We ran DFT (PBE) on TlNbCl6 (space group C2/c, #15) and found that its enthalpy of formation is -1.29 eV per atom.
We ran DFT (PBE) on perovskite YTiO3 and found that its enthalpy of formation is -3.20 eV per atom.
When LaCoNiB2 (space group I-4m2, #119) is calculated with DFT (r2SCAN), the enthalpy of formation is -0.43 eV per atom.
When Fe2IrO6 (space group P42/mnm, #136) is calculated with DFT (r2SCAN), the enthalpy of formation is -1.25 eV per atom.
When BaGa2Se4 (space group I422, #97) is calculated with r2SCAN+rVV10, the enthalpy of formation is -1.27 eV per atom.
When CsAlCl4 (space group Pnma, #62) is calculated with DFT (r2SCAN), the enthalpy of formation is -2.09 eV per atom.
We ran DFT (r2SCAN) on Li2PdF5 (space group P-1, #2) and found that its enthalpy of formation is -2.32 eV per atom.
We ran DFT (r2SCAN) on ThIrPtSi2 (space group P4/nmm, #129) and found that its enthalpy of formation is -1.15 eV per atom.